Simulation summary

Within r2SCAN+rVV10, a Pbcn-phase Hf0.5Zr0.5O2 supercell with substitutional doping of 3.12 Y per 100 cations and 1.56 F per 100 anions (zero external stress, random alloy modelled by one Zr16Hf15YO63F SQS) is found to have an effective coordination number around O of 2.9, a mean bond length around O of 2.090 Å, an effective coordination number around F of 3.0 and a mean bond length around F of 2.211 Å. Within r2SCAN+rVV10, monoclinic HfO2 (P21/c) alloyed with Y and Mo at 6.25% and 3.12% of the metal sites, respectively (zero external stress, random alloy modelled by one Hf29Y2MoO64 SQS) is found to have an effective coordination number around O of 3.4 and a mean bond length around O of 2.124 Å. rocksalt-structured ZnO with 4.17% of its cation sites taken by Li and 4.17% by Sc (zero external stress, random alloy modelled by one Zn44Li2Sc2O48 SQS) was studied in r2SCAN+rVV10, where its effective coordination number around O equals 5.9 and its mean bond length around O equals 2.127 Å. layered hexagonal phase of ZnO containing sodium at 8.33% and gallium at 8.33% of the cation sites, constrained to stay flat (zero external stress, random alloy modelled by one Zn40Na4Ga4O48 SQS) was studied in r2SCAN+rVV10, where its effective coordination number around O equals 4.4 and its mean bond length around O equals 2.024 Å.